DFT-r2SCAN run on Sr2Ir3ZnGe4 (space group P-4m2) finished: real permittivity ε′ at 633 nm = -6.9, imaginary permittivity ε″ at 633 nm = 10
DFT-r2SCAN run on Ba2NiGa7 (space group P-4m2) finished: real permittivity ε′ at 633 nm = -3.9, imaginary permittivity ε″ at 633 nm = 21
DFT-r2SCAN run on Au1 Ga2 Sc1 (space group P4/mmm) finished: real permittivity ε′ at 633 nm = -3.2, imaginary permittivity ε″ at 633 nm = 22
DFT-r2SCAN run on Ga5 Mg1 Pd6 (space group Cmmm) finished: real permittivity ε′ at 633 nm = -7.1, imaginary permittivity ε″ at 633 nm = 4.9
DFT-r2SCAN run on Pt1 Rh1 (space group C2/m) finished: real permittivity ε′ at 633 nm = -33, imaginary permittivity ε″ at 633 nm = 27
DFT-r2SCAN run on Ca1 Cu1 Ni2 (space group R3m) finished: real permittivity ε′ at 633 nm = -4.3, imaginary permittivity ε″ at 633 nm = 16
DFT-r2SCAN run on Pt5InGa (space group P4/mmm) finished: real permittivity ε′ at 633 nm = -3.0, imaginary permittivity ε″ at 633 nm = 22
DFT-r2SCAN run on PuSi2 (space group I41/amd) finished: real permittivity ε′ at 633 nm = 1.8, imaginary permittivity ε″ at 633 nm = 24
DFT-r2SCAN run on Al9 Ca1 Y2 (space group R-3m) finished: real permittivity ε′ at 633 nm = -13, imaginary permittivity ε″ at 633 nm = 27
r²SCAN+rVV10 run on Zr4GeTe5 (space group C2/m) finished: real permittivity ε′ at 633 nm = 3.2, imaginary permittivity ε″ at 633 nm = 11
DFT-r2SCAN run on Au5 Pd5 Y2 (space group C2/m) finished: real permittivity ε′ at 633 nm = -0.19, imaginary permittivity ε″ at 633 nm = 19
DFT-r2SCAN run on Hf1 In1 Pd1 (space group P-62m) finished: real permittivity ε′ at 633 nm = 8.4, imaginary permittivity ε″ at 633 nm = 25
DFT-r2SCAN run on Co1 Ge1 Ru1 Zn1 (space group F-43m) finished: real permittivity ε′ at 633 nm = -3.5, imaginary permittivity ε″ at 633 nm = 19
DFT-r2SCAN run on Fe3 Ge2 In1 (space group P6/mmm) finished: real permittivity ε′ at 633 nm = 5.6, imaginary permittivity ε″ at 633 nm = 24
DFT-r2SCAN run on Au2InSb (space group Pm) finished: real permittivity ε′ at 633 nm = -25, imaginary permittivity ε″ at 633 nm = 21
DFT-r2SCAN run on Al11 Cu1 Y1 (space group C2/m) finished: real permittivity ε′ at 633 nm = -32, imaginary permittivity ε″ at 633 nm = 29
DFT-r2SCAN run on SrCu4Ag (space group F-43m) finished: real permittivity ε′ at 633 nm = -6.0, imaginary permittivity ε″ at 633 nm = 11
DFT-r2SCAN run on Zn3Al2 (space group R-3m) finished: real permittivity ε′ at 633 nm = -32, imaginary permittivity ε″ at 633 nm = 26
DFT-r2SCAN run on Bi1 C1 Ga1 La4 (space group Cmcm) finished: real permittivity ε′ at 633 nm = 5.2, imaginary permittivity ε″ at 633 nm = 15
DFT-r2SCAN run on C1 Co1 Rh2 Sc1 (space group P4/mmm) finished: real permittivity ε′ at 633 nm = 9.3, imaginary permittivity ε″ at 633 nm = 24
DFT-r2SCAN run on Ga1 Ni4 Zr1 (space group F-43m) finished: real permittivity ε′ at 633 nm = -2.8, imaginary permittivity ε″ at 633 nm = 19
DFT-r2SCAN run on Ac (space group Fm-3m) finished: real permittivity ε′ at 633 nm = -7.4, imaginary permittivity ε″ at 633 nm = 15
DFT-r2SCAN run on Ni6PtSb (space group Fm-3m) finished: real permittivity ε′ at 633 nm = -12, imaginary permittivity ε″ at 633 nm = 18
DFT-r2SCAN run on Sr2ScPt4Sn3 (space group P-4m2) finished: real permittivity ε′ at 633 nm = -3.2, imaginary permittivity ε″ at 633 nm = 8.6